Simulation summary

an α-In2Se3-type In2S3 monolayer (at +2% biaxial strain, uniform polarization reversal at fixed lattice, starting with the fourfold metal below and sixfold above, s is the path length over all atoms) was studied in r2SCAN+rVV10 (remark: not checked against measurements), where its electrostatic potential difference at s = 0.3 Å (top vacuum minus bottom vacuum) equals -1.58 V, its electrostatic potential difference at s = 0.6 Å (top vacuum minus bottom vacuum) equals -1.52 V, its electrostatic potential difference at s = 0.91 Å (top vacuum minus bottom vacuum) equals -1.40 V, its electrostatic potential difference at s = 1.22 Å (top vacuum minus bottom vacuum) equals -1.22 V, its electrostatic potential difference at s = 1.46 Å (top vacuum minus bottom vacuum) equals -1.05 V and its electrostatic potential difference at s = 1.84 Å (top vacuum minus bottom vacuum) equals -0.73 V.